[r2SCAN meta-GGA] MgThSe3 [Cmcm, #63]: incompressibility = 70 GPa
[r²SCAN+rVV10] TiP2O7 [P2_1/c, #14]: incompressibility = 34 GPa [lab value: TiP2O7 (Pa-3): bulk modulus = 42 GPa]
[DFT (PBEsol)] ZrTi3N3 [Cm, #8]: incompressibility = 222 GPa
[DFT (PBEsol)] CaSc3V2Mo2C8 [P3m1]: incompressibility = 215 GPa
[r²SCAN+rVV10] Cd2Sn2SbP3 [C2, #5]: incompressibility = 60 GPa
[r2SCAN meta-GGA] Sr2PtSb2 [Cmc2_1, #36]: incompressibility = 49 GPa
[r2SCAN meta-GGA] HfIr6InB [P4/mmm]: incompressibility = 284 GPa
[r²SCAN+rVV10] AgZn2AlTe4 [I-42m, #121]: incompressibility = 51 GPa